DFT results

r²SCAN gives hexagonal Hf₃Fe₃Ga₂Ge [P6̄2m] a maximum local moment m_max of 2.39 μB, a net magnetization of 0.00 T, an absolute value of the spin polarization at E_F of 0.00 % and a ferromagnetic stabilization energy relative to the lowest competing magnetic order of -30 meV per magnetic atom. r²SCAN gives orthorhombic Cu₃Zn₂O₅ [P222] a formation energy of -1.07 eV per atom. constrained RPA (on r2SCAN's bands without spin) predicts that vanadium dioxide(M1) has a cRPA Hund's coupling J for the frontier d bands of 0.44 eV, an ion-to-ion electron-transfer cost over the orbitals' spread due to hopping of 1.07, a U/W (cRPA, frontier d bands) of 0.59 and an on-site Coulomb repulsion U in the frontier d bands from constrained RPA of 3.5 eV. HSE06 gives Cs2MnVSe4 [P4222] an average altermagnetic splitting ⟨ΔE⟩ from HSE06 of 0.119 eV.